First-principles data

We ran HSE06 hybrid DFT on the Va_Y defect in bixbyite yttrium(III) oxide (charge -2, spin 1/2, on the Y site with 6 O at a mean 2.28 Å, about C1 symmetry, nucleus: Y with 6 O at 2.20 to 2.37 Å, 2.29 Å from the atom with the most spin) (remark: this charge is never the stable one; the isotropic part lacks core polarization) and found that its isotropic hyperfine constant a of yttrium-89 is 7.58 MHz and its Y-89 axial HFCC b (A∥ = a_iso + 2b) is -0.16 MHz.